Calculated properties

## Cs$_2$MoBr$_5$I (I4mm, no. 107), biaxial ε$_∥$ = -2.25%, (001) plane
HSE06 results
remark: doubtful: the cells may be in different spin or electronic states, so their differences needn't come from the stated change
largest spin moment on one atom: 1.726 μB

## Al2GaSb2As (I4mm)
PET-OMAD-S (machine-learned potential) results
energy of formation: -0.01 eV per atom

## CsGdO$_2$ (P6$_3$/mmc, no. 194), biaxial ε$_∥$ = +4.5%, (0001) plane
MACE-MPA-0+D3(BJ) (machine-learned potential) results
energy relative to the unstrained cell: 43.00 meV/atom
mean in-plane stress, positive in tension: 7.753 GPa

## NiAuIn3 (P2/m)
r2SCAN results
volume: 20.0 Å³ per atom

## BaRh3Zn2 (P6/mmm), -1.2% biaxial strain in the (0001) plane
r2SCAN+SOC results
remark: doubtful: the average over energy may be far from the value at the Fermi level itself, and can even change the other way
density of states within about 0.2 eV of the Fermi level: 0.943 states/eV per atom

## Pb$_4$MgSe$_2$Te$_3$ (I4mm, no. 107)
HSE06 results
calculated band gap: 0.89 eV

## Ba2Pt2Pd2As3 (I-4m2)
PBEsol results
volume: 21.4 Å³ per atom

## Rb$_2$PbI$_4$ (C2/m, no. 12)
PBEsol+D3 results
remark: doubtful: it includes the strain energy of another functional's geometry
energy of formation: -1.42 eV per atom

## Y$_3$TiCo$_8$ (R3m, no. 160), pressurized to 2.5 GPa
PBEsol results
net moment: 0.00 μB per atom

## HfRh$_5$ (Cmmm, no. 65), biaxial ε$_∥$ = -0.5%, (001) plane
PBEsol results
density of states within about 0.2 eV of the Fermi level: 1.137 states/eV per atom
energy relative to the unstrained cell: 0.853 meV/atom
mean in-plane stress, positive in tension: -1.981 GPa

## Ca$_3$YNP$_2$ (Immm, no. 71), +1.5% [001] uniaxial strain, lateral dimensions fixed
HSE06 results
calculated band gap: 1.39 eV

## Ta2CrSi2C5 (P3m1)
PET-OMat-S (machine-learned potential) results
remark: without LO-TO splitting
top optical phonon: 769 cm⁻¹